## amorphous Ti58Nb24Bi18 oxide
r²SCAN+rVV10 results
remark: a learned potential made the glass
mass per unit volume: 5.254 g/cm3
elastic modulus (E): 101 GPa
average cation coordination number: 5.85
average bond length: 2.036 Å
E_form: -2.90 eV per atom

## amorphous Fe₆₄Cr₁₀B₂₆
r²SCAN results
remark: a learned potential made the glass
mass per unit volume: 7.121 g/cm3
average CN: 12.2
average bond length: 2.445 Å
E_form: 0.0422 eV per atom

## amorphous Ge₂₄Te₄₄S₃₂
r²SCAN with HSE06's shift results
remark: a learned potential made the glass
refractive index at 1550 nm: 3.121

## amorphous 26.9Y₂O₃·46.2SiO₂·15.4B₂O₃·11.5Al₂O₃
r²SCAN with HSE06's shift results
remark: a learned potential made the glass
theoretical Tauc-plot optical bandgap: 6.30 eV
refractive index at 633 nm: 1.718

## amorphous 81HfO₂·13.1Sc₂O₃·6Al₂O₃
r²SCAN results
remark: a learned potential made the glass
dielectric constant κ (static): 17.9

## amorphous 90.7SiO₂·9.3P₂O₅
r²SCAN+rVV10 results
remark: a learned potential made the glass
mass per unit volume: 2.329 g/cm3
elastic modulus (E): 60.8 GPa
average cation coordination number: 4.02
average bond length: 1.611 Å
E_form: -2.82 eV per atom

## amorphous Si₀.₅₄Al₀.₂₄Y₀.₂₂O₁.₃₃₂N₀.₂₉₂
r²SCAN+rVV10 results
remark: a learned potential made the glass
mass per unit volume: 3.277 g/cm3
elastic modulus (E): 106 GPa
average cation coordination number: 4.52
average bond length: 1.892 Å
E_form: -2.84 eV per atom

## amorphous 29.9Al₂O₃·32.5CaO·28.6SrO·9.1SiO₂
r²SCAN+rVV10 results
remark: a learned potential made the glass
mass per unit volume: 3.299 g/cm3
elastic modulus (E): 80.4 GPa
average cation coordination number: 5.05
average bond length: 2.170 Å
E_form: -3.24 eV per atom

## amorphous Si₃₃Te₆₇
r²SCAN with HSE06's shift results
remark: a learned potential made the glass
refractive index at 1550 nm: 2.893

## amorphous Co₈₂Zr₇B₆P₅
r²SCAN results
remark: a learned potential made the glass
mass per unit volume: 8.327 g/cm3
average CN: 12.2
average bond length: 2.519 Å
E_form: -0.0259 eV per atom

## amorphous Ge₄₄As₂₀Sb₆S₃₀
r²SCAN with HSE06's shift results
remark: a learned potential made the glass; this method failed a lab check: Tauc gap, between like materials
theoretical Tauc-plot optical bandgap: 0.554 eV

## amorphous 87.6SiO₂·9Al₂O₃·3.4B₂O₃
r²SCAN with HSE06's shift results
remark: a learned potential made the glass
theoretical Tauc-plot optical bandgap: 7.25 eV
refractive index at 633 nm: 1.480

## amorphous Si50La40Ti10 oxide
r²SCAN results
remark: a learned potential made the glass
dielectric constant κ (static): 13.4

## amorphous Si₀.₅₁B₀.₂₇Mg₀.₂₂O₁.₃₀₁N₀.₂₃
r²SCAN+rVV10 results
remark: a learned potential made the glass
average bond length: 1.698 Å
E_form: -2.53 eV per atom

## amorphous 78SiO₂·22ZrO₂
r²SCAN results
remark: a learned potential made the glass
dielectric constant κ (static): 5.60

## amorphous 96.4SiO₂·3.6La₂O₃
r²SCAN+rVV10 results
remark: a learned potential made the glass
mass per unit volume: 2.483 g/cm3
elastic modulus (E): 65.5 GPa
average cation coordination number: 4.10
average bond length: 1.695 Å
E_form: -3.02 eV per atom

## amorphous 59.5SiO₂·13.1B₂O₃·21.4MgO·6Al₂O₃
r²SCAN with HSE06's shift results
remark: a learned potential made the glass
theoretical Tauc-plot optical bandgap: 6.85 eV
refractive index at 633 nm: 1.513

## amorphous 34.3SiO₂·14.3In₂O₃·28.6ZnO·22.9WO₃
r²SCAN with HSE06's shift results
remark: a learned potential made the glass
theoretical Tauc-plot optical bandgap: 4.06 eV
refractive index at 633 nm: 1.859

## amorphous Si₀.₉₃B₀.₀₇O₀.₇₁₂N₀.₈₃₆
r²SCAN with HSE06's shift results
remark: a learned potential made the glass
theoretical Tauc-plot optical bandgap: 4.63 eV
refractive index at 633 nm: 1.764

## amorphous 34.7Ta₂O₅·61.1TiO₂·4.2Bi₂O₃
r²SCAN with HSE06's shift results
remark: a learned potential made the glass
theoretical Tauc-plot optical bandgap: 4.16 eV
refractive index at 633 nm: 2.239

## amorphous Hf₀.₅₅Sc₀.₂₅Al₀.₂O₀.₇₁N₀.₇₁
r²SCAN results
remark: a learned potential made the glass
dielectric constant κ (static): 20.5

## amorphous Fe₇₆Co₁₂B₁₂
r²SCAN results
remark: a learned potential made the glass
mass per unit volume: 7.592 g/cm3
average CN: 12.4
average bond length: 2.513 Å
E_form: 0.0589 eV per atom

## amorphous 62.1ZnO·14.9In₂O₃·23GeO₂
r²SCAN+rVV10 results
remark: a learned potential made the glass
mass per unit volume: 5.603 g/cm3
elastic modulus (E): 87.2 GPa
average cation coordination number: 4.59
average bond length: 2.001 Å
E_form: -1.67 eV per atom

## amorphous Si53B19Na18Zr10 oxide
r²SCAN results
remark: a learned potential made the glass
dielectric constant κ (static): 5.55

## amorphous 71MgO·22.6Al₂O₃·6.5Ta₂O₅
r²SCAN results
remark: a learned potential made the glass
E_form: -2.958 eV per atom

## amorphous Hf₀.₅₆Al₀.₂₄Si₀.₂O₀.₇₅₂N₀.₇₅₂
r²SCAN+rVV10 results
remark: a learned potential made the glass
mass per unit volume: 7.320 g/cm3
elastic modulus (E): 166 GPa
average cation coordination number: 5.14
average bond length: 2.014 Å
E_form: -2.44 eV per atom

## amorphous Si59Y21Al10B10 oxide
r²SCAN with HSE06's shift results
remark: a learned potential made the glass
theoretical Tauc-plot optical bandgap: 6.65 eV
refractive index at 633 nm: 1.615

## amorphous Sb30Ge10Se36Te24
r²SCAN with HSE06's shift results
remark: a learned potential made the glass
refractive index at 1550 nm: 3.777

## amorphous 57.1SiO₂·21.4Al₂O₃·21.4P₂O₅
r²SCAN with HSE06's shift results
remark: a learned potential made the glass
theoretical Tauc-plot optical bandgap: 7.29 eV
refractive index at 633 nm: 1.507

## amorphous In₁₁As₂₃Te₃₉Se₂₇
r²SCAN with HSE06's shift results
remark: a learned potential made the glass; this method failed a lab check: Tauc gap, between like materials
theoretical Tauc-plot optical bandgap: 0.834 eV

## amorphous As24Si11.5Se36.8S27.7
r²SCAN+D3 results
remark: a learned potential made the glass
E_form: -0.213 eV per atom

## amorphous Ge30Ga20Sb12Te38
r²SCAN with HSE06's shift results
remark: a learned potential made the glass
refractive index at 1550 nm: 4.402